First-principles data

r²SCAN gives In₂GaAlSiTe₄ in P1 a magnetic moment of 0.00 μB per atom. r²SCAN predicts that CsV₄S₈ in C2 has a magnetic moment of 0.00 μB per atom.